First-principles data

Calculations on LaNb2Ge2 [I4/mmm] with r2SCAN meta-GGA yield a bulk modulus of 118 GPa.
Calculations on Ge4TeSe3 [R3m] with HSE06 hybrid DFT yield a calculated band gap of 0.36 eV.
With r²SCAN+rVV10, we obtain for GaZnAgS3 [I-42d] a formation energy of -0.72 eV/atom.
With r²SCAN+rVV10, we obtain for IrCo2 [Cmcm] (no spin) a volume of 11.4 Å³/atom.
With r²SCAN+rVV10, we obtain for Y2TeSe2 [Pnma] a bulk modulus of 64 GPa.
With HSEsol, we obtain for Bi8PbCa8K7Cl48 [P-1] (remark: the magnetic order is undecided) a net magnetic moment of 0.01 μB/atom.
Calculations on InCa3N3 [P63/m] with r2SCAN meta-GGA yield a bulk modulus of 80 GPa.
Calculations on SnGe4Te4Se [R3m] with r²SCAN+rVV10 yield an energy of the cheapest swap of two unlike atoms of 0.12 eV.
Calculations on Ruddlesden–Popper Sn2Ba3O7 with HSE06 hybrid DFT yield a calculated least direct gap of 3.87 eV and a calculated band gap with spin-orbit coupling of 3.54 eV.
Calculations on Ga2Ca3Si3O12 garnet with r2SCAN meta-GGA yield a bulk modulus of 164 GPa.
With HSE06 hybrid DFT, we obtain for orthorhombic zinc silicon nitride [Pna21] a calculated least direct gap of 5.16 eV.
Calculations on the (310) Ga3AsTeSe2 surface [Cm] with r²SCAN+rVV10 yield a surface energy of 0.62 J/m2.
With HSE06 with spin-orbit coupling where it matters, averaged at 300 K, over all directions, we obtain for AlIn2P3 [I-4m2] a mean hole mass in HSE06 of 0.50 mₑ.
Calculations on the (001) HfCaSi2O7 surface [C2] with the study of adsorption in HSE06 (starting from r²SCAN's structures) yield an adsorption energy of CO by HSE06 of -1.21 eV.
With r2SCAN meta-GGA, we obtain for the (061) ScSi3 surface [Cmcm] a surface energy of 1.19 J/m2.
With a search for hops corrected in HSE06 (with a learned potential, which alone relaxed some or all structures), we obtain for Cu2SrO2 [I41/amd] (remark: here with no correction for the supercell's size) a migration barrier for O by vacancies along the easiest path, by HSE06 of 0.51 eV.
Calculations on Sn4Mg3La2 [Cmce] with r2SCAN meta-GGA yield a volume of 26.6 Å³/atom.
With r²SCAN+rVV10, we obtain for the (320) Hg2TeS surface [Pna21] a surface energy of 0.25 J/m2.
Calculations on XeTe2O2F10 [P21/c] with DD-RSH-CAM with spin-orbit coupling yield a calculated band gap of 7.19 eV.
With r²SCAN+rVV10, we obtain for the (-111) Al3Ca3N5 surface [P-1] a surface energy of 1.60 J/m2.
Calculations on SnMgAg2Se4 [I-42m] with DD-r²SCANH with spin-orbit coupling yield a calculated band gap of 1.12 eV.
Calculations on Mo7CoCu16O32 [P1] with r2SCAN meta-GGA yield a density of 5.22 g/cm³, an energy above competing phases of 79 meV/atom and a cohesive energy of 4.82 eV/atom.
With r2SCAN meta-GGA, we obtain for dimolybdenum trioxide (Mo2O3) [R-3c] a shear modulus of 169 GPa and a Young's modulus of 426 GPa.
Calculations on In4PdSr [Cmcm] with r2SCAN meta-GGA yield a formation energy of -0.55 eV/atom.